DFT results

[SbF(OH)₂(H₂O)](aq), seesaw, singlet / ωB97M-V/SMD//B3LYP-D4 with no outer waters / WBI of the Sb-F bond: 0.50 / Wiberg index W_Sb–OH: 0.70 / WBI(Sb–OH₂): 0.16